Simulation summary

Crystal & System & Theory & Remark & Length of the new N-Al bond in the product [Å] \\
\hline
α-AlF₃(011̄2) + 1 AlF₃ & ligand transfer F* + Al(NMe2)3 → NMe2* + AlF(NMe2)2, which hands NMe2 to the added Al atom (originally bonded to 5 F), 1.92 nm² slab cell & r2SCAN+rVV10 & the product has a lower form & 1.75 \\